At the binary-encounter-Bethe (BEB) theory on Hartree-Fock orbitals with an ωB97M-V threshold level, gaseous XeF2 (name: xenon difluoride) (remark: not checked against measurements) shows a 15 eV total electron ionisation (EI) cross-section of 0.368 Å², a 20 eV total electron ionisation (EI) cross-section of 1.35 Å², a 30 eV total electron ionisation (EI) cross-section of 3.28 Å², a 50 eV total electron ionisation (EI) cross-section of 5.22 Å², a 70 eV total electron ionisation (EI) cross-section of 5.91 Å² and a 100 eV total electron ionisation (EI) cross-section of 6.09 Å².

According to r2SCAN meta-GGA, bcc W(110) with one adsorbed Si atom per cell (114 Å² surface cell) (remark: not checked against measurements) has a k∥-conserving fraction of electron reflection of 0.74 and an electron interband reflection coefficient of 0.17.